Q: What does r2SCAN on HSE06 geometries give for the Si$_{Hf}$–H$_{i}$ center in zircon-type hafnium(IV) silicate (charge 0, spin 1/2, about C1 symmetry, nucleus: O with 2 Si at 1.66 to 1.70 Å and 1 Hf at 2.35 Å, 1.7 Å from the atom with the most spin) (remark: this charge is never the stable one)?
A: The ¹⁷O quadrupolar coupling constant C$_Q$ is -4.79 MHz and the integrated spin magnetization in the atom's Voronoi volume is 0.047 electrons.

Q: What does CCSD(T)//ωB97X-D3(BJ) give for the gas-phase formation of Pt(CH$_2$CHCH$_2$)(CH$_3$CH$_2$O) and CH$_3$CHCH$_2$ from Pt(CH$_2$CHCH$_2$)$_2$ and CH$_3$CH$_2$OH by protonolysis (remark: the same calculation in ωB97M-V missed its lab check on transition metals' reaction enthalpies)?
A: The enthalpy of reaction at 298 K is 62.4 kJ/mol.

Q: What does LAK on r2SCAN geometries give for an O atom (bonded to 3 In and 1 Zn; to 4 In and 1 Zn without the defect; 3.62 Å from the defect) at an O vacancy holding one H (charge -1; as H on metal; the missing O was bonded to 4 In; nearest metals In at 1.9 Å, In at 2.0 Å, In at 2.3 Å, In at 2.9 Å and Zn at 3.7 Å) in a-InZnO (In:Zn = 5:1) (remark: such values missed their lab check; a learned potential made the glass; it may ionize in a larger cell; metals trap two of the electrons, and in HSE06 such forms are almost never as stable as charge +1)?
A: The electric quadrupole coupling constant C_Q of the O-17 nucleus is -1.28 MHz.

Task: estimate the PBEsol result for In_1 on clean MgO(100) (remark: the same calculation in r2SCAN+rVV10 missed its lab check on barriers).
Answer: minimum activation energy for surface diffusion by hopping 0.019 eV